At the r2SCAN+U level, monoclinic Fe1 O1 [C2/c] shows a number of 3d electrons per iron atom in filled states of 6.2, a DOS-weighted average of E − E_VBM over occupied Fe 3d states of -3.48 eV, a number of 2p electrons per oxygen atom in filled states of 5.3 and a DOS-weighted average of E − E_VBM over occupied O 2p states of -4.24 eV.
At the r2SCAN+rVV10 level, tetragonal Ag1 Cu1 Hg1 Se4 Sn1 [I-4] shows an Ag-site Vzz of -4.02 ×10²¹ V/m², an EFG asymmetry parameter η at the Ag site of 0.00, a Cu-site Vzz of 2.28 ×10²¹ V/m², an EFG asymmetry parameter η at the Cu site of 0.00, an absolute value of the nuclear quadrupole coupling constant of copper of 12.1 MHz and a highest Cu NQR frequency of 6.06 MHz.
At the r2SCAN+U level, tetragonal Ac1 Ca1 Cr2 O8 [I-4m2] shows a theoretical Eg^dir of 0.36 eV and a theoretical band gap including spin-orbit coupling of 0.32 eV.
At the r2SCAN+rVV10 shifted to the HSE06 gap level, C15H11Cl2NOS [P-1] shows a direct absorption edge (α = 1 μm⁻¹) of 4.43 eV, a theoretical blueshift of the absorption onset from the bandgap of 0.04 eV, a direct absorption edge (α = 10 μm⁻¹) of 4.63 eV, a direct absorption coefficient at 589 nm of 0.00 per μm and an ideal solar cell efficiency for a 0.5 μm thick absorber with direct absorption only of 0.0 %.
According to r²SCAN, orthorhombic Fe1 Ir1 Ru1 W1 [Pmmm] has a volume-specific absorption cross-section σ_abs/V of a small sphere in H₂O (400–700 nm) of 7.3 μm²/μm³ and a volume-specific absorption cross-section σ_abs/V of a small sphere in H₂O (700–1350 nm) of 2.6 μm²/μm³.
At the r²SCAN level, tetragonal B1 Pd4 Pt2 Y2 [I4/mmm] shows an avg. Im ε_inter for λ from 800 to 2500 nm of 33.
At the r²SCAN level, tetragonal Cr1 Mn2 N1 Sb1 [P4/mmm] shows a volume of 14.5 Å³ per atom.
At the r2SCAN+rVV10 level, monoclinic Bi1 K2 La1 Te4 [P2/m] shows an electron effective mass along b of 0.16 m0, an effective mass mn* for electrons 7° away from the a axis of 0.41 m0 and an electron effective mass at 7° from the normal to the ab plane of 0.89 m0.
At the r²SCAN level, orthorhombic Cu2 Mg1 Si1 [Cmcm] shows a real dielectric function ε1(633 nm) of -4.0 and an ε2 at 633 nm of 20.
According to r²SCAN, cubic Al1 Pd1 Y4 [F-43m] has an absolute value of the nuclear quadrupole coupling constant of aluminum of 5.09 MHz and a highest Al NQR frequency of 1.53 MHz.
At the r²SCAN level, the 57Fe Mössbauer spectrum of orthorhombic B7 Fe1 Nb3 [Cmcm] shows an isomeric shift of Fe referred to alpha iron of 0.26 mm/s, a quadrupole splitting ΔEQ of Fe of -0.30 mm/s, a Fe-site Vzz of -1.75 ×10²¹ V/m² and an EFG asymmetry parameter η at the Fe site of 0.46.
According to r2SCAN+rVV10, orthorhombic Ba2 Cu1 S5 U1 [Cmc21] has a DOS-weighted average of E − E_VBM over occupied U 5f states of -1.52 eV, a number of 3p electrons per sulfur atom in filled states of 4.8 and a DOS-weighted average of E − E_VBM over occupied S 3p states of -2.79 eV.
According to r²SCAN, tetragonal B2 Co2 Hf1 [I4/mmm] has an E_f of -0.63 eV atom⁻¹.
At the r²SCAN level, tetragonal Al1 Nb2 Pt9 [P4/mmm] shows an average net Bader charge per Nb atom of 1.71 e, an average net Bader charge per Pt atom of -0.61 e and an average net Bader charge per Al atom of 2.05 e.
At the r²SCAN level, ErGa2 [P6/mmm] shows a colour parameter L* of 75, a CIE 1976 a* coordinate of 2, a colour coordinate b* of 5 and a chroma in the CIE L*a*b* colour space of 6.
According to r²SCAN, hexagonal Mg1 Nd1 Pt1 [P-62m] has a number of 5d electrons per neodymium atom in filled states of 2.4, an EF-referenced center of mass of the occupied Nd 5d partial DOS of -2.42 eV, a number of 5d electrons per platinum atom in filled states of 9.2 and an EF-referenced center of mass of the occupied Pt 5d partial DOS of -3.46 eV.
According to r²SCAN, hexagonal C15 Dy12 Mn5 [P-62m] (remark: 4f levels left out) has a theoretical E_gap of 0.00 eV.
According to r2SCAN+U shifted to the HSE06 gap, Fe14O15 [P-1] has a n(589 nm) at 57° from c of 1.71, an index of refraction at 47° to the b-axis for a wavelength of 589 nm of 2.32 and a n(589 nm) at 41° from c of 2.54.
According to r²SCAN, orthorhombic Al2 Er1 Ni1 [Cmcm] has a mean Er Bader volume of 16.4 Å³, a mean Ni Bader volume of 26.2 Å³ and a mean Al Bader volume of 13.1 Å³.
At the r²SCAN level, hexagonal Ni1 Pt2 Sn3 Y3 [P-62m] shows an E_f of -1.05 eV atom⁻¹.
At the r²SCAN level, tetragonal Ag8 Al1 [I4/mmm] shows a volume of 17.0 Å³ per atom.
At the r2SCAN+rVV10 shifted to the HSE06 gap level, triclinic F9 K1 S2 [P-1] shows a principal refractive index at 589 nm (18° from a) of 1.49, a n(589 nm) at 19° from c of 1.54 and an index of refraction at 34° to the b-axis for a wavelength of 589 nm of 1.58.
At the r²SCAN level, SrCu5In [I-4m2] shows a bare Drude plasma energy of 4.65 eV, a lowest bare plasma energy over all polarisations of 4.42 eV, an energy of the lowest-lying plasmon of 11.53 eV, a LSPR quality factor −ε′/ε″ (λ = 633 nm) of 1.2, a solar absorptance of an opaque sample of 30 % and a daylight transmission at 10 nm thickness of 39 %.
At the r²SCAN level, tetragonal H2 Na1 Pd1 [P4/mmm] shows an Im ε_inter at ħω = 3 eV of 2.9 and an Im ε_inter at ħω = 5 eV of 1.9.